DFT results

Formula & Symmetry & System & Functional & Defect formation enthalpy ΔH$_f$ [eV] \\
\hline
CsRbHgTe & F-43m & point defect Cs$_\text{Rb}^{×}$, 32-atom supercell, referenced to the pure elements & GGA-PBEsol & -0.1 \\